{"compound": "the reaction SiSiSi* → Si2* + Si* on Ir(211)", "method": "RPBE//rev-vdW-DF2", "remark": "not checked against measurements; an adsorbate's atoms are at most weakly bonded to each other", "ΔE of reaction with adsorbates at infinite separation [eV]": 0.54}